compound & symmetry & functional & remark & reaction exothermicity with solid nickel [eV per Ni atom] \\
\hline
Ti5Al2N3 & No. 166 & r²SCAN & the crystal is unstable & 1.11 \\